{"compound": "the transition state in the aqueous cleavage of the Ga-O bond of Ga(OH)F(H2O)-OGa(OH)2(H2O) (a cluster model of Ga2O3) by OH⁻", "system": "3 further explicit waters, etchant at 1 mol/L, hydrolysis; at this point: Ga-O breaks", "method": "ωB97M-V/SMD//B3LYP-D4", "Ga-O Wiberg bond order (bond to the leaving group)": 0.12, "intrinsic atomic orbital charge on the central Ga [e]": 1.36, "intrinsic atomic orbital charge on the leaving O [e]": -0.89}
{"compound": "gas-phase reaction GaEt3(PMe3) → GaEt3 + PMe3", "method": "a collision-limit estimate on r2SCAN-D4//PBE0-D3(BJ)", "remark": "not checked against measurements", "log10 of an upper bound on the high-pressure rate constant in s⁻¹ (200 °C)": 9.6, "log10 of an upper bound on the high-pressure rate constant in s⁻¹ (300 °C)": 11.2, "log10 of an upper bound on the high-pressure rate constant in s⁻¹ (400 °C)": 12.3}
{"compound": "one Ca atom on free-standing pristine monolayer 1H-MoS2", "system": "where it lands", "method": "r2SCAN+rVV10", "remark": "this method missed its lab check", "distance from the sheet's mid-plane [Å]": 3.49}
{"compound": "LiTaO₃", "space_group": "R3c", "system": "LiNbO3-type structure, in shear on (01-12) along [01-1-1], other stresses relaxed", "method": "r2SCAN meta-GGA", "remark": "not checked against measurements", "engineering shear strain at the peak stress [%]": 14.9}
{"compound": "TlS", "space_group": "R-3m", "system": "r2SCAN structure", "method": "r2SCAN + Boltzmann transport with a constant mean free path", "remark": "this method missed its lab check; without dispersion, so weakly bound layers or chains may lie too far apart; its Fermi surface is small, so slight doping could change this greatly; it has a gap, or nearly one, in some functional, so may be no metal; so anisotropic that a polycrystal's value can lie far from the mean", "apparent carrier density from the size of the mean Hall coefficient at 295 K [×10²² cm⁻³]": 0.0286, "Hall mobility at 295 K per nm of mean free path [cm²/(V s)]": 7.09}
{"compound": "Hf₂Cd", "space_group": "I4/mmm", "system": "r2SCAN structure", "method": "HSE06 + Boltzmann transport with a constant relaxation time", "remark": "the same calculation in r2SCAN missed its lab check on Hall coefficients for a constant mean free path; a component's sign depends on the scattering that is assumed", "ordinary weak-field Hall coefficient at 295 K (negative if electron-like) (field along a) [×10⁻¹⁰ m³/C]": 20.9, "ordinary weak-field Hall coefficient at 295 K (negative if electron-like) (field along c) [×10⁻¹⁰ m³/C]": 2.96, "ordinary weak-field Hall coefficient at 295 K (negative if electron-like) (averaged over directions) [×10⁻¹⁰ m³/C]": 14.9}
{"compound": "clean Rh(111)", "system": "surface Rh atom (bonded to 9 Rh, and to O of the adsorbate; 0.1 Å above the adsorbate-free surface's top heavy atom) beside intact adsorbed iPrOH, coverage 1.01 per nm²", "method": "r2SCAN+rVV10", "shortest bond length Rh-Rh [Å]": 2.68, "longest bond length Rh-Rh [Å]": 2.70, "bond length Rh-O (to the adsorbate) [Å]": 2.22}
{"compound": "substrate-free HfO₂ film 8 cation layers thick, cut parallel to the (100) plane of the tetragonal P42/nmc crystal", "system": "indexed on a 3.6 × 3.6 × 5.2 Å cell, with 1 × (O replaced by NH) on each face per 37 Å² cell", "method": "r2SCAN+rVV10", "remark": "not checked against measurements; the film left that phase as it relaxed, and what it became depends on the search", "excess stress per face along the cell's 5.16 Å edge (positive if tensile) [N/m]": -7.91, "excess stress per face perpendicular to the cell's 5.16 Å edge (positive if tensile) [N/m]": 10.35, "magnitude of the shear excess stress per face along the cell's 5.16 Å edge [N/m]": 0.03}